{"formula": "MgCr2V2S8", "sg": "No. 44", "xc": "r2SCAN shifted to the HSE06 gap", "calculated absorption onset relative to the band gap [eV]": 0.04, "threshold energy for direct absorption of 10 per micrometer [eV]": 1.06, "coefficient of direct absorption for 589 nm light [per μm]": 19, "ideal solar conversion efficiency of a 0.5 micron thick PV cell without phonon-assisted absorption [%]": 23.8}
{"formula": "K2GeP2", "sg": "No. 72", "xc": "r2SCAN+rVV10 shifted to the HSE06 gap", "calculated absorption onset relative to the band gap [eV]": 0.38, "threshold energy for direct absorption of 10 per micrometer [eV]": 2.81, "coefficient of direct absorption for 589 nm light [per μm]": 0.00, "ideal solar conversion efficiency of a 0.5 micron thick PV cell without phonon-assisted absorption [%]": 14.2}
{"formula": "Ba2N2Te", "sg": "No. 12", "xc": "r2SCAN+rVV10 shifted to the HSE06 gap", "calculated absorption onset relative to the band gap [eV]": 0.23, "threshold energy for direct absorption of 10 per micrometer [eV]": 1.51, "coefficient of direct absorption for 589 nm light [per μm]": 34, "ideal solar conversion efficiency of a 0.5 micron thick PV cell without phonon-assisted absorption [%]": 26.0}
{"formula": "CsBaAs3", "sg": "No. 12", "xc": "r2SCAN+rVV10 shifted to the HSE06 gap", "calculated absorption onset relative to the band gap [eV]": 0.14, "threshold energy for direct absorption of 10 per micrometer [eV]": 2.44, "coefficient of direct absorption for 589 nm light [per μm]": 5.9, "ideal solar conversion efficiency of a 0.5 micron thick PV cell without phonon-assisted absorption [%]": 28.4}
{"formula": "Li4RhSnO6", "sg": "No. 5", "xc": "r2SCAN shifted to the HSE06 gap", "calculated absorption onset relative to the band gap [eV]": 0.04, "threshold energy for direct absorption of 10 per micrometer [eV]": 1.95, "ideal solar conversion efficiency of a 0.5 micron thick PV cell without phonon-assisted absorption [%]": 20.8}
{"formula": "CeYSe3", "sg": "No. 63", "xc": "r2SCAN+rVV10 shifted to the HSE06 gap", "calculated absorption onset relative to the band gap [eV]": 0.61, "threshold energy for direct absorption of 10 per micrometer [eV]": 3.49, "coefficient of direct absorption for 589 nm light [per μm]": 2.8, "ideal solar conversion efficiency of a 0.5 micron thick PV cell without phonon-assisted absorption [%]": 14.2}
{"formula": "Cs7NbIn3As5", "sg": "No. 2", "xc": "r2SCAN+rVV10 shifted to the HSE06 gap", "calculated absorption onset relative to the band gap [eV]": 0.06, "threshold energy for direct absorption of 10 per micrometer [eV]": 2.04, "coefficient of direct absorption for 589 nm light [per μm]": 11, "ideal solar conversion efficiency of a 0.5 micron thick PV cell without phonon-assisted absorption [%]": 27.1}
{"formula": "Ba4InIrO8", "sg": "No. 65", "xc": "r2SCAN shifted to the HSE06 gap", "calculated absorption onset relative to the band gap [eV]": 0.11, "threshold energy for direct absorption of 10 per micrometer [eV]": 2.52, "coefficient of direct absorption for 589 nm light [per μm]": 1.4, "ideal solar conversion efficiency of a 0.5 micron thick PV cell without phonon-assisted absorption [%]": 11.0}
{"formula": "Sc2Ti2O5S2", "sg": "No. 139", "xc": "r2SCAN shifted to the HSE06 gap", "calculated absorption onset relative to the band gap [eV]": 1.14, "threshold energy for direct absorption of 10 per micrometer [eV]": 3.11, "coefficient of direct absorption for 589 nm light [per μm]": 0.26, "ideal solar conversion efficiency of a 0.5 micron thick PV cell without phonon-assisted absorption [%]": 11.3}
{"formula": "Li4ZrRuO6", "sg": "C2", "xc": "r2SCAN shifted to the HSE06 gap", "calculated absorption onset relative to the band gap [eV]": 0.17, "threshold energy for direct absorption of 10 per micrometer [eV]": 2.29, "coefficient of direct absorption for 589 nm light [per μm]": 3.6, "ideal solar conversion efficiency of a 0.5 micron thick PV cell without phonon-assisted absorption [%]": 16.9}
{"formula": "SrSnN2", "sg": "No. 122", "xc": "r2SCAN shifted to the HSE06 gap", "calculated absorption onset relative to the band gap [eV]": 0.05, "threshold energy for direct absorption of 10 per micrometer [eV]": 3.37, "coefficient of direct absorption for 589 nm light [per μm]": 0.00, "ideal solar conversion efficiency of a 0.5 micron thick PV cell without phonon-assisted absorption [%]": 16.6}
{"formula": "Ba2ThMoO6", "sg": "I4/m", "xc": "r2SCAN+U shifted to the HSE06 gap", "calculated absorption onset relative to the band gap [eV]": 2.03, "threshold energy for direct absorption of 10 per micrometer [eV]": 3.59, "coefficient of direct absorption for 589 nm light [per μm]": 0.0093, "ideal solar conversion efficiency of a 0.5 micron thick PV cell without phonon-assisted absorption [%]": 1.0}
{"formula": "CuCd3Br8", "sg": "No. 12", "xc": "r2SCAN+rVV10 shifted to the HSE06 gap", "calculated absorption onset relative to the band gap [eV]": 0.05, "threshold energy for direct absorption of 10 per micrometer [eV]": 4.27, "coefficient of direct absorption for 589 nm light [per μm]": 0.00, "ideal solar conversion efficiency of a 0.5 micron thick PV cell without phonon-assisted absorption [%]": 18.7}
{"formula": "CsNp2Cl6", "sg": "No. 12", "xc": "r2SCAN+rVV10 shifted to the HSE06 gap", "calculated absorption onset relative to the band gap [eV]": 0.12, "threshold energy for direct absorption of 10 per micrometer [eV]": 1.89, "coefficient of direct absorption for 589 nm light [per μm]": 1.8, "ideal solar conversion efficiency of a 0.5 micron thick PV cell without phonon-assisted absorption [%]": 24.5}
{"formula": "Li3Rh2NpSe6", "sg": "No. 12", "xc": "r2SCAN shifted to the HSE06 gap", "calculated absorption onset relative to the band gap [eV]": 0.12, "threshold energy for direct absorption of 10 per micrometer [eV]": 1.48, "coefficient of direct absorption for 589 nm light [per μm]": 19, "ideal solar conversion efficiency of a 0.5 micron thick PV cell without phonon-assisted absorption [%]": 29.8}
{"formula": "C14H13N3O8", "sg": "No. 2", "xc": "r2SCAN+rVV10 shifted to the HSE06 gap", "calculated absorption onset relative to the band gap [eV]": 0.02, "threshold energy for direct absorption of 10 per micrometer [eV]": 3.17, "coefficient of direct absorption for 589 nm light [per μm]": 0.00, "ideal solar conversion efficiency of a 0.5 micron thick PV cell without phonon-assisted absorption [%]": 13.2}
{"formula": "BaNiIrO6", "sg": "No. 149", "xc": "r2SCAN+U shifted to the HSE06 gap", "calculated absorption onset relative to the band gap [eV]": 0.05, "threshold energy for direct absorption of 10 per micrometer [eV]": 2.01, "coefficient of direct absorption for 589 nm light [per μm]": 5.7, "ideal solar conversion efficiency of a 0.5 micron thick PV cell without phonon-assisted absorption [%]": 25.9}
{"formula": "PbSnTe2", "sg": "No. 166", "xc": "r2SCAN+rVV10 shifted to the HSE06 gap", "calculated absorption onset relative to the band gap [eV]": 0.23, "threshold energy for direct absorption of 10 per micrometer [eV]": 1.19, "coefficient of direct absorption for 589 nm light [per μm]": 140, "ideal solar conversion efficiency of a 0.5 micron thick PV cell without phonon-assisted absorption [%]": 19.0}
{"formula": "CsSnBi", "sg": "P63mc", "xc": "r2SCAN shifted to the HSE06 gap+SOC", "calculated absorption onset relative to the band gap [eV]": 0.10, "threshold energy for direct absorption of 10 per micrometer [eV]": 1.20, "coefficient of direct absorption for 589 nm light [per μm]": 39, "ideal solar conversion efficiency of a 0.5 micron thick PV cell without phonon-assisted absorption [%]": 0.6}
{"formula": "Cu5MnF12", "sg": "No. 12", "xc": "r2SCAN+U shifted to the HSE06 gap", "calculated absorption onset relative to the band gap [eV]": 0.32, "threshold energy for direct absorption of 10 per micrometer [eV]": 2.43, "coefficient of direct absorption for 589 nm light [per μm]": 0.00, "ideal solar conversion efficiency of a 0.5 micron thick PV cell without phonon-assisted absorption [%]": 12.6}
{"formula": "CsBr4Cl", "sg": "No. 141", "xc": "r2SCAN+rVV10 shifted to the HSE06 gap", "calculated absorption onset relative to the band gap [eV]": 0.00, "threshold energy for direct absorption of 10 per micrometer [eV]": 2.37, "coefficient of direct absorption for 589 nm light [per μm]": 0.00, "ideal solar conversion efficiency of a 0.5 micron thick PV cell without phonon-assisted absorption [%]": 15.1}
{"formula": "Fr2AmBr4", "sg": "No. 139", "xc": "r2SCAN+rVV10 shifted to the HSE06 gap", "calculated absorption onset relative to the band gap [eV]": 0.20, "threshold energy for direct absorption of 10 per micrometer [eV]": 2.97, "coefficient of direct absorption for 589 nm light [per μm]": 3.3, "ideal solar conversion efficiency of a 0.5 micron thick PV cell without phonon-assisted absorption [%]": 20.4}
{"formula": "ordered AlAs0.5P0.5", "sg": "No. 115", "xc": "r2SCAN shifted to the HSE06 gap", "calculated absorption onset relative to the band gap [eV]": 1.68, "threshold energy for direct absorption of 10 per micrometer [eV]": 3.97, "coefficient of direct absorption for 589 nm light [per μm]": 0.00, "ideal solar conversion efficiency of a 0.5 micron thick PV cell without phonon-assisted absorption [%]": 1.4}
{"formula": "NiCr5O9", "sg": "P-3", "xc": "r2SCAN+U shifted to the HSE06 gap", "calculated absorption onset relative to the band gap [eV]": 0.07, "threshold energy for direct absorption of 10 per micrometer [eV]": 2.25, "coefficient of direct absorption for 589 nm light [per μm]": 4.4, "ideal solar conversion efficiency of a 0.5 micron thick PV cell without phonon-assisted absorption [%]": 25.7}